| compound | case | functional | remark | result |
|---|---|---|---|---|
| C on Si's site with added H near the interface of SiO2 on the polar faces of 4H-SiC | 3.8 Å into the 4H-SiC from interface 2, the C face, (000-1), of 4H-SiC against SiO2 | r²SCAN | one site in one model; the passivant doesn't stay bonded at the defect; the same calculation in HSE06 missed its lab check | thermodynamic charge-state transition energy (+1/0) measured from the valence band top of 4H-SiC 1.04 eV; thermodynamic charge-state transition energy (0/-1) measured from the valence band top of 4H-SiC 2.32 eV |
| clean Pt(111) surface | C atom (in C2H5Zn; bonded to 3 H and C) of the adsorbed product of the step ZnEt2 → ZnEt* + Et*, coverage = 0.94/nm2 | RPBE ΔSCF on r²SCAN+rVV10 geometries | its lab check passed, but had no case like this; the program warned about the relaxation's electronic state; the product may have lower forms | C 1s core-level binding energy relative to EF (calibrated against one experimental peak) 283.78 eV |
| indium gallium oxide (amorphous, 3 In per 1 Ga) | In atom (bonded to 5 O at 2.00 to 2.25 Å), non-defective cell, melt-quench realization 5 | r²SCAN | such values missed their lab check, which had only other elements; a learned potential made the glass | ¹¹⁵In NQCC (C_Q) 322 MHz; electric field gradient asymmetry parameter 0.83 |
| interstitial F in amorphous In-Ga oxide (In:Ga = 1:1) | Fermi level at the conduction band minimum, against ½F2 | DD-PBE0 | a learned potential made the glass; not checked against measurements | standard deviation of the defect formation energy across sites (q = -1) 0.18 eV |